DFT results

DFT-HSE06 predicts that the zirconium–yttrium complex (Zr(Al)–Y(Al)) in wurtzite AlN [#186] (charge -1, spin 1, about Cs symmetry, nucleus: Al with 4 N at 1.88 to 1.90 Å, 5.41 Å from the atom with the most spin, mean of 2 alike) (remark: sensitive to the k-mesh; the isotropic part lacks core polarization) has a ²⁷Al isotropic hyperfine coupling constant of 3.44 MHz and a ²⁷Al anisotropic hyperfine constant b (A∥ = a + 2b) of 0.27 MHz.
r2SCAN on HSE06 geometries predicts that the zirconium–nitrogen complex (Zr(Al)–N(O)) in sapphire (Al2O3) (charge -1, spin 1/2, about C1 symmetry, nucleus: Al with 6 O at 1.84 to 2.00 Å, 3.47 Å from the atom with the most spin) (remark: the isotropic part lacks core polarization) has a ²⁷Al isotropic hyperfine coupling constant of 25.3 MHz and a ²⁷Al anisotropic hyperfine constant b (A∥ = a + 2b) of 1.39 MHz.